Computed values

| Formula | Space group | System | measured | Functional | Remark | Result |
|---|---|---|---|---|---|---|
| In2AlPAs2 | Cm | neutral P vacancy, 30-atom cell | - | DFT (r2SCAN) | - | average displacement of first-nearest-neighbor atoms away from the defect site -0.035 Å; largest displacement of a host atom 0.491 Å |
| Ge5N8Si | Pm, no. 6 | point defect S_N (site 1 of 8), sublattice concentration 1/16 | - | DFT (LDA) | doubtful: it includes the strain energy of another functional's geometry | ΔE_sub 3.4 eV |
| BaHfO6SrTi | F-43m, no. 216 | point defect Va_Ba^{0}, 40-atom supercell, referenced to the pure elements | - | MACE-MPA-0+D3(BJ) (machine-learned potential) | - | formation energy E_f 8.1 eV |
| SSb4SeTe4 | P1, no. 1 | point defect I_Te (site 1 of 4), sublattice concentration 1/12 | - | DFT-PBE | - | calculated largest gap near EF 0.526 eV; calculated ε(lowest unoccupied) − ε(highest occupied) 0.000 eV |
| diindium trisulfide | R-3m, no. 166 | isolated sheet, layer number N = 1 | bulk In2S3 (β, I41/amd): smallest direct gap 2.0 eV (300 K, optical) | DFT (LDA) | - | calculated Eg (direct) 1.113 eV |
| GeNi2Pd2Si3 | Pm, no. 6 | - | - | DFT-PBEsol | - | electronic density of states near the Fermi level (within about 0.4 eV) 0.292 states/eV per atom; excess enthalpy over a mechanical mixture of Pm Ni4GeSi3 and Pm Pd4GeSi3 42.76 meV/atom |
| HgPb2Sn | Cm, no. 8 | - | - | DFT-PBEsol | - | mass density 11.08 g/cc; mean nearest-neighbour distance 3.192 Å; a 6.053 Å; cell parameter along the b axis 3.410 Å; c-axis length 10.78 Å; β (conventional cell) 98.97 degrees |
| AgCu | P4/nmm, no. 129 | (001) surface, 14.3-Å-thick slab | - | DFT-PBEsol | - | surface energy γ 1.1 J/m^2 |